According to rev-vdW-DF2//r2SCAN+rVV10, TiO2-terminated tetragonal SrTiO3(001), initially bare, with 2.5 O per nm² each replaced by 2 Br (1.21 nm² supercell) (remark: a rebuilt layer, which a real surface needn't reach) has a shift of the vacuum level from the unmodified surface, relative to the potential deep in the slab of 1.32 eV.